Q: What does DFT-r2SCAN give for a Pb_Nb center (site 1 of 3) in Nb3Zr3C2N4 (space group P4mm) (1 in 12) (remark: doubtful)?
A: The energy of substitution is 5.61 eV.